Q: What does r²SCAN give for TiFe2Zn (space group #225)?
A: The net magnetic moment is 0.96 μB per atom.

Q: What does r2SCAN+rVV10 give for Cu3FeCl6 (space group #148)?
A: The net magnetic moment is 0.00 μB per atom.